DFT results

compound; symmetry; theory; spectral reflectance R(λ) at 450 nm [%]; spectral reflectance R(λ) at 550 nm [%]; spectral reflectance R(λ) at 633 nm [%]; spectral reflectance R(λ) at 650 nm [%]
AlGa₂Pd₈; Immm, no. 71; r2SCAN; 60; 61; 61; 61